Simulation summary

With r²SCAN, we obtain for triclinic B4 O12 Sc3 Y1 in P-1 (T = 600 K) a frequency below which heat is carried (50%) of 97 cm-1 and a frequency below which heat is carried (90%) of 283 cm-1.